{"compound": "As substituting for Si at the (111) twin boundary in MnP-type NiSi", "system": "one solute atom per 1.14 nm²", "method": "DFT (r2SCAN)", "remark": "not checked against measurements; the cut leaves faces that lie above the crystal's plain ones", "Rice-Wang strengthening energy per solute atom (positive = strengthening, negative = embrittling), solute left at its as-cleaved site [eV]": -0.64, "segregation-induced change in ideal work of fracture per unit area, solute staying at its as-cleaved site [J/m²]": -0.09, "surface binding energy of the solute with respect to a substitutional site in bulk NiSi, solute left in place on cleavage, negative for binding [eV]": -0.95}
{"compound": "F at the Σ3 (111)[1-10] symmetric tilt grain boundary in fcc Ir", "system": "one solute atom per 0.77 nm²", "method": "RPBE", "remark": "only its sign in r2SCAN was checked against measurements", "Δ(2γ_int) per solute atom in the Rice-Wang model, solute at its most stable site on either fracture surface (negative = embrittling) [eV]": -4.06}
{"compound": "Mg at the Σ17 (530)[001] STGB in bcc Mo", "system": "one solute atom per 0.87 nm²", "method": "RPBE", "remark": "only its sign in r2SCAN was checked against measurements", "Δ(2γ_int) per solute atom in the Rice-Wang model, solute at its most stable site on either fracture surface (negative = embrittling) [eV]": -1.70}
{"compound": "S segregant at the Ti-terminated Cu(111)/TiN(111) coincidence interface", "system": "one solute atom per 0.66 nm², matched at 4:3 surface cells, rotated by 30°, TiN strained by -2.4% and -2.4%", "method": "DFT (PBEsol)", "remark": "the same calculation in r2SCAN missed its lab check; an idealized interface, with no sites tried inside the TiN; the conductor would break within itself first", "Rice-Wang ΔW_sep per solute, solute retained on the cleaved Cu surface (< 0 embrittling) [eV]": -0.87}
{"compound": "fcc Cu Σ27(115)[1-10] symmetric tilt grain boundary with a solute Co atom", "system": "one solute atom per 1.00 nm²", "method": "DFT (r2SCAN)", "remark": "only its sign was checked against measurements", "Δ(2γ_int) per solute atom in the Rice-Wang model, solute at its most stable site on either fracture surface (negative = embrittling) [eV]": 0.02, "Δ(2γ_int), solute at its most stable site on either fracture surface [J/m²]": 0.00}
{"compound": "Co at the Σ3 (111)[1-10] symmetric tilt grain boundary of bcc Nb", "system": "one solute atom per 0.76 nm²", "method": "DFT (r2SCAN)", "remark": "only its sign was checked against measurements; a lower structure of the clean boundary exists; the host has moments that may be an artifact", "Rice-Wang strengthening energy per solute atom (positive = strengthening, negative = embrittling), solute left at its as-cleaved site [eV]": 0.56, "segregation-induced change in ideal work of fracture per unit area, solute staying at its as-cleaved site [J/m²]": 0.12}
{"compound": "S at the coincidence-site interface formed by joining Cu(111) to Ru(0001)", "system": "one solute atom per 0.72 nm², matched at 13:12 surface cells, rotated by 16.1°, Ru strained by -2.7% and -2.7%", "method": "DFT (r2SCAN)", "remark": "this method missed its lab check; an idealized interface, with no sites tried inside the Ru; the conductor would break within itself first", "Rice-Wang ΔW_sep per solute, solute retained on the cleaved Cu surface (< 0 embrittling) [eV]": -1.62, "ΔW_sep per unit area, solute staying with the Cu slab on separation [J/m²]": -0.36}
{"compound": "Σ3 [1-10](111) symmetric tilt grain boundary in RhAl of CsCl type, doped with F on an interstitial site", "system": "one solute atom per 0.61 nm²", "method": "DFT (r2SCAN)", "remark": "not checked against measurements; the fracture surfaces are metastable", "Δ(2γ_int) per solute atom in the Rice-Wang model, solute at its most stable site on either fracture surface (negative = embrittling) [eV]": -3.06, "Δ(2γ_int), solute at its most stable site on either fracture surface [J/m²]": -0.80, "fracture-surface segregation energy, lowest over the sites of both surfaces, relative to interstitial solute in bulk RhAl (negative = attractive) [eV]": -5.17}
{"compound": "Zn at the Σ5 (310)[001] symmetric tilt grain boundary in fcc Rh", "system": "one solute atom per 0.91 nm²", "method": "DFT (r2SCAN)", "remark": "only its sign was checked against measurements", "Δ(2γ_int) per solute atom in the Rice-Wang model, solute at its most stable site on either fracture surface (negative = embrittling) [eV]": -0.77, "Δ(2γ_int), solute at its most stable site on either fracture surface [J/m²]": -0.14}
{"compound": "Cl substituting for Si at the metastable form of the coincidence interface of Si-terminated NiSi2(111) with O-terminated α-quartz SiO2(0001)", "system": "one solute atom per 0.88 nm², matched at 7:4 surface cells, rotated by 19.1°, SiO2 strained by 2.4% and 2.4%", "method": "DFT (PBEsol)", "remark": "the same calculation in r2SCAN missed its lab check; an idealized interface, with no sites tried inside the SiO2; the partner has distorted; the clean interface may be only metastable; the conductor would break within itself first; the fracture surfaces are metastable; the bare oxygen-rich face may have a lower form", "Rice-Wang ΔW_sep per solute, solute retained on the cleaved NiSi2 surface (< 0 embrittling) [eV]": -1.65}
{"compound": "O at the (10-12)[1-210] symmetric tilt grain boundary of hcp Ti", "system": "one solute atom per 0.81 nm²", "method": "DFT (r2SCAN)", "remark": "only its sign was checked against measurements; the host has moments that may be an artifact", "Rice-Wang strengthening energy per solute atom (positive = strengthening, negative = embrittling), solute left at its as-cleaved site [eV]": 0.47, "segregation-induced change in ideal work of fracture per unit area, solute staying at its as-cleaved site [J/m²]": 0.09}
{"compound": "H at the coincidence boundary between Cu (111) and hexagonal wurtzite AlN (0001) terminated by Al", "system": "one solute atom per 0.72 nm², matched at 13:9 surface cells, rotated by 13.9°, AlN strained by -2.2% and -2.2%", "method": "DFT (PBEsol)", "remark": "the same calculation in r2SCAN missed its lab check; an idealized interface, with no sites tried inside the AlN; the conductor would break within itself first", "Rice-Wang ΔW_sep per solute, solute retained on the cleaved Cu surface (< 0 embrittling) [eV]": -0.40}
{"compound": "H-decorated coherent Rh(111)/Ru(0001) interface", "system": "one solute atom per 0.75 nm², matched at 1:1 surface cells, rotated by 0°, Ru strained by -0.6% and -0.6%", "method": "RPBE", "remark": "the same calculation in r2SCAN missed its lab check; an idealized interface, with no sites tried inside the Ru; the conductor would break within itself first", "Rice-Wang ΔW_sep per solute, solute retained on the cleaved Rh surface (< 0 embrittling) [eV]": -0.72}
{"compound": "manganese substituted for silicon at the (112)[1-10] symmetrical tilt grain boundary in C11b-structured MoSi2", "system": "one solute atom per 0.82 nm²", "method": "DFT (PBEsol)", "remark": "not checked against measurements", "Δ(2γ_int) per solute atom in the Rice-Wang model, solute at its most stable site on either fracture surface (negative = embrittling) [eV]": 0.34}
{"compound": "S at the coincidence-site interface formed by joining Mo(110) to Ru(0001)", "system": "one solute atom per 1.05 nm², matched at 15:16 surface cells, rotated by 24.7°, Ru strained by 3% and 0.9%", "method": "DFT (r2SCAN)", "remark": "this method missed its lab check; an idealized interface, with no sites tried inside the Ru", "Rice-Wang ΔW_sep per solute, solute retained on the cleaved Ru surface (< 0 embrittling) [eV]": -2.92, "ΔW_sep per unit area, solute staying with the Ru slab on separation [J/m²]": -0.44}
{"compound": "P substituting for Sc at the Al3Sc(111)/N-terminated WC-type TaN(0001) coincidence interface", "system": "one solute atom per 0.87 nm², matched at 1:4 surface cells, rotated by 0°, TaN strained by -1.6% and -1.6%", "method": "DFT (PBEsol)", "remark": "the same calculation in r2SCAN missed its lab check; an idealized interface, with no sites tried inside the TaN; the conductor would break within itself first; the fracture surfaces are metastable", "Rice-Wang ΔW_sep per solute, solute retained on the cleaved Al3Sc surface (< 0 embrittling) [eV]": -0.33}
{"compound": "substitutional W on the Ni site at the Σ3 (111)[1-10] symmetric tilt grain boundary of CsCl-type NiAl", "system": "one solute atom per 0.57 nm²", "method": "RPBE", "remark": "not checked against measurements", "Δ(2γ_int) per solute atom in the Rice-Wang model, solute at its most stable site on either fracture surface (negative = embrittling) [eV]": -0.08}
{"compound": "interstitial N atom at the (101) twin interface of TiSi2 (C54)", "system": "one solute atom per 0.80 nm², with a the shortest axis and c the longest", "method": "DFT (r2SCAN)", "remark": "not checked against measurements; the host has moments that may be an artifact", "Δ(2γ_int) per solute atom in the Rice-Wang model, solute at its most stable site on either fracture surface (negative = embrittling) [eV]": -2.04, "Δ(2γ_int), solute at its most stable site on either fracture surface [J/m²]": -0.41, "fracture-surface segregation energy, lowest over the sites of both surfaces, relative to interstitial solute in bulk TiSi2 (negative = attractive) [eV]": -2.50}
{"compound": "Bi at the Cu/TaN coincidence phase boundary, (111) plane of Cu against the N-terminated (0001) plane of WC-type TaN", "system": "one solute atom per 0.66 nm², matched at 4:3 surface cells, rotated by 30°, TaN strained by -0.6% and -0.6%", "method": "DFT (PBEsol)", "remark": "the same calculation in r2SCAN missed its lab check; an idealized interface, with no sites tried inside the TaN; the fracture surfaces are metastable", "Rice-Wang ΔW_sep per solute, solute retained on the cleaved Cu surface (< 0 embrittling) [eV]": -2.72}
{"compound": "Bi at the Cu(111)/β-Si3N4(0001) coincidence interface", "system": "one solute atom per 0.50 nm², matched at 9:1 surface cells, rotated by 0°, Si3N4 strained by -0.3% and -0.3%", "method": "DFT (PBEsol)", "remark": "the same calculation in r2SCAN missed its lab check; an idealized interface, with no sites tried inside the Si3N4; the conductor would break within itself first; the fracture surfaces are metastable; includes a transfer of charge that parted faces wouldn't have", "Rice-Wang ΔW_sep per solute, solute retained on the cleaved Si3N4 surface (< 0 embrittling) [eV]": -0.79}
{"compound": "interfacial Si in the Mo(110)/Ti-TiN(111) coincidence interface (Ti-terminated TiN)", "system": "one solute atom per 0.98 nm², matched at 14:13 surface cells, rotated by 0.8°, TiN strained by 0.2% and -2.7%", "method": "RPBE", "remark": "the same calculation in r2SCAN missed its lab check; an idealized interface, with no sites tried inside the TiN", "Rice-Wang ΔW_sep per solute, solute retained on the cleaved Mo surface (< 0 embrittling) [eV]": -0.66}
{"compound": "interstitial O at the (211) twin boundary in θ-CuAl2", "system": "one solute atom per 0.74 nm²", "method": "RPBE", "remark": "not checked against measurements", "Δ(2γ_int) per solute atom in the Rice-Wang model, solute at its most stable site on either fracture surface (negative = embrittling) [eV]": -0.32}
{"compound": "N at the coincidence interface of Rh(111) with β-Si3N4(0001)", "system": "one solute atom per 1.56 nm², matched at 25:3 surface cells, rotated by 30°, Si3N4 strained by 2% and 2%", "method": "RPBE", "remark": "the same calculation in r2SCAN missed its lab check; an idealized interface, with no sites tried inside the Si3N4", "Rice-Wang ΔW_sep per solute, solute retained on the cleaved Rh surface (< 0 embrittling) [eV]": -0.89}
{"compound": "N in an interstitial site at the commensurate MoSi2(110)/TiN(111) interface, MoSi2 in its tetragonal form and TiN with Ti termination", "system": "one solute atom per 0.71 nm², matched at 4:9 surface cells, rotated by 0.1°, TiN strained by 0.9% and 0.6%", "method": "DFT (PBEsol)", "remark": "the same calculation in r2SCAN missed its lab check; an idealized interface, with no sites tried inside the TiN; the conductor would break within itself first", "Rice-Wang ΔW_sep per solute, solute retained on the cleaved MoSi2 surface (< 0 embrittling) [eV]": -0.67}
{"compound": "interstitial C at the coincidence interface of Al3Sc(111) with N-terminated TiN(111)", "system": "one solute atom per 0.87 nm², matched at 1:4 surface cells, rotated by 0°, TiN strained by -3.4% and -3.4%", "method": "RPBE", "remark": "the same calculation in r2SCAN missed its lab check; an idealized interface, with no sites tried inside the TiN; the conductor would break within itself first", "Rice-Wang ΔW_sep per solute, solute retained on the cleaved TiN surface (< 0 embrittling) [eV]": -1.06}
{"compound": "rhenium at the coincidence-lattice interface between Mo(110) and the Si-terminated (111) face of cubic 3C-SiC", "system": "one solute atom per 0.84 nm², matched at 6:5 surface cells, rotated by 19.5°, SiC strained by 2.3% and 0.2%", "method": "DFT (r2SCAN)", "remark": "this method missed its lab check; an idealized interface, with no sites tried inside the SiC; includes a transfer of charge that parted faces wouldn't have", "Rice-Wang ΔW_sep per solute, solute retained on the cleaved SiC surface (< 0 embrittling) [eV]": 2.04, "change in work of separation per unit area, solute on the SiC fracture surface [J/m²]": 0.39}
{"compound": "Cu at the Σ13 (31-40)[0001] STGB in hcp Ru", "system": "one solute atom per 0.83 nm²", "method": "RPBE", "remark": "only its sign in r2SCAN was checked against measurements; the host has moments that may be an artifact", "Δ(2γ_int) per solute atom in the Rice-Wang model, solute at its most stable site on either fracture surface (negative = embrittling) [eV]": -0.86}
{"compound": "Σ5 (210)[001] symmetric tilt CSL boundary in L1₂ Al3Sc with Sc substituted by W", "system": "one solute atom per 1.12 nm²", "method": "DFT (r2SCAN)", "remark": "not checked against measurements", "Δ(2γ_int) per solute atom in the Rice-Wang model, solute at its most stable site on either fracture surface (negative = embrittling) [eV]": -0.30, "Δ(2γ_int), solute at its most stable site on either fracture surface [J/m²]": -0.04, "fracture-surface segregation energy, lowest over the sites of both surfaces, relative to substitutional solute in bulk Al3Sc (negative = attractive) [eV]": -0.74}
{"compound": "interstitial O at the coincidence interface of B20 CoSi(001) with Ta-terminated WC-type TaN(0001)", "system": "one solute atom per 1.54 nm², matched at 8:21 surface cells, rotated by 0°, TaN strained by -0.5% and -1.5%", "method": "DFT (PBEsol)", "remark": "the same calculation in r2SCAN missed its lab check; an idealized interface, with no sites tried inside the TaN; the interface was relaxed in a higher electronic state; the conductor would break within itself first", "Rice-Wang ΔW_sep per solute, solute retained on the cleaved CoSi surface (< 0 embrittling) [eV]": -0.22}